1. rutile NbO2 in No. 136: AM05 theoretical E_gap 0.00 eV; vs measured: NbO2 (I41/a): band gap 0.88 eV
2. Ca2Al2O5 in Ima2, at 2 GPa: PBEsol0 theoretical E_gap 6.00 eV
3. orthorhombic SrO2 in No. 62, +1.6% biaxial strain in the (001) plane, other dimensions held: TPSSh theoretical E_gap 4.01 eV
4. K2SI3Br3 in Fmm2, +1.6% biaxial strain in the (001) plane: HSE06 hybrid DFT theoretical E_gap 1.53 eV
5. rhombohedral Ag3Au3O4 in No. 166, +1.2% uniaxial strain along [0001]: r2SCAN meta-GGA theoretical E_gap 0.00 eV
6. AgAuAl in Cmcm: TM theoretical E_gap 0.00 eV
7. tetragonal Sc4RuCo in No. 123, +1.5% biaxial strain in the (001) plane: mTASK theoretical E_gap 0.00 eV
8. monoclinic MgSiO3 in No. 14, +3% biaxial strain in the (100) plane, other dimensions held: DD-PBE0 theoretical E_gap 8.38 eV; vs measured: unstrained MgSiO3 (enstatite, Pbca): band gap 8.8 eV (300 K, normal-incidence specular reflectance)
9. orthorhombic Nb2W3Sn in No. 65, on the lattice of V2W3Sn: r2SCAN meta-GGA theoretical E_gap 0.00 eV
10. monoclinic Ca2RuAsO6 in No. 12: HSE06 hybrid DFT (remark: doubtful) theoretical E_gap 1.45 eV
11. orthorhombic Mn2ZrCSi in No. 63, no spin: r2SCAN meta-GGA theoretical E_gap 0.00 eV
12. monoclinic Pb2P3O10 in No. 8: BEEF-vdW theoretical E_gap 0.00 eV